Formula & System & Method & Remark & Isotropic hyperfine interaction with the indium-115 nucleus [MHz] & Principal value of A(¹¹⁵In) with the smallest magnitude [MHz] & Intermediate-magnitude principal value of the ¹¹⁵In hyperfine tensor [MHz] & Largest-magnitude principal value of the ¹¹⁵In hyperfine tensor [MHz] \\
\hline
amorphous InGaZnO₄ & In atom (neighbours O at 2.08, 2.08, 2.09, 2.12 and 2.28 Å; nearest metal Ga at 3.00 Å; 2.53 Å from the defect) at an O vacancy holding two H (charge +1; as two H on metals; the missing O was bonded to 3 In and 1 Zn; nearest metals Zn at 1.7 Å, In at 2.3 Å, In at 2.3 Å, In at 2.5 Å and Zn at 3.0 Å) & r2SCAN meta-GGA & a learned potential made the glass; the structure isn't a minimum in HSE06; this method's Ga and In couplings were 30 to 70% too small in two measured radicals; the isotropic part lacks core polarization; this form is never the stable one in HSE06 & -24.1 & -20.6 & -25.5 & -26.2 \\